LaZrB<sub>4</sub> [P6/mmm, no. 191] | r²SCAN | elastic stiffness constant C<sub>33</sub> 384.1 GPa | elastic stiffness constant C<sub>44</sub> 172.1 GPa | ν<sub>H</sub> 0.136 | aggregate compressional wave velocity V<sub>P</sub> 7.983 km s⁻¹ | transverse acoustic velocity v<sub>T</sub> in polycrystalline form 5.184 km s⁻¹ | Θ<sub>D</sub> (elastic) 740.1 K
La4Mg3Ga [R-3m] | PBEsol | elastic stiffness constant C<sub>33</sub> 92.10 GPa | elastic stiffness constant C<sub>44</sub> 19.52 GPa | ν<sub>H</sub> 0.262 | aggregate compressional wave velocity V<sub>P</sub> 3.739 km s⁻¹ | transverse acoustic velocity v<sub>T</sub> in polycrystalline form 2.123 km s⁻¹ | Θ<sub>D</sub> (elastic) 230.2 K